| Compound | Space group | Theory | Remark | Formation energy [eV/atom] |
|---|---|---|---|---|
| Ti₂PdNiSi₂ | Pmc2₁ | DFT (LDA) | doubtful: it includes the strain energy of another functional's geometry | -0.89 |